First-principles data

Na2Pt2B (P4/mbm, tetragonal), wavelength: 633, thickness: 10
functional: GGA-PBEsol
minimum ħω_p over polarizations: 3.88 eV
intermediate principal plasma energy normalized to the largest: 1
optical transmission window width above the lowest-energy plasmon: 0.16 eV
optical reflectivity at a wavelength of 633 nm: 24 %
quasi-static Q_LSPR (−ε_1/ε_2) at 633 nm: 0.00
L*: 60